Simulation summary

MgPd (P4/mmm) by r²SCAN → crystallographic density Dx 6.93 g/cm^3, energy above the lowest-energy combination of other phases -79 meV per atom, cohesive energy (E_coh) 3.62 eV/atom, N(EF) 0.32 per eV per atom